Computed values

- α-cristobalite SiO₂(101) surface with 4.9 single silanol groups per nm², Si atom (in C3H9O2Si; bonded to 2 O and C, and to O of the surface) of the adsorbed product of the step O-H* + SiMe(OMe)3 → O-SiMe(OMe)2* + MeOH, surface coverage 0.61 nm⁻²: r2SCAN on r2SCAN+rVV10 geometries (remark: the product may have lower forms) Si Bader charge (ground state) 3.10 e, Bader charge on core-ionised Si, counting the hole's positive charge 3.00 e, core-hole-induced increase in the adsorbate's Bader electron count (overestimates CT) 0.22